DFT results

Within LDA on r²SCAN+rVV10 geometries, a slab model of the orthorhombic Pca21 Hf0.5Zr0.5O2 (111) surface (free-standing, 10 cation layers) (polar axis along c, alternating Hf and Zr planes, clean surfaces) (remark: not checked against measurements; includes the effect of the field from its faces' net charge) is found to have an excess energy per surface area (mean of both faces, relative to the crystal) of 1.744 J/m² and an energy relative to the bulk monoclinic (P21/c) phase of 290.4 meV per cation.
a slab model of the orthorhombic Pca21 HfO2 (111) surface (free-standing, 8 cation layers) (polar along c, each face carrying 4 × 2 F in place of 4 O per 45 Å²) was studied in one-shot HSE06 on r²SCAN+rVV10 orbitals and geometries (remark: not checked against measurements; includes the effect of the field from its faces' net charge), where its excess energy per surface area (mean of both faces, relative to the crystal and free HF and H2O at 0 K) equals -0.878 J/m² and its energy relative to the bulk monoclinic (P21/c) phase and free HF and H2O at 0 K equals -81.9 meV per cation.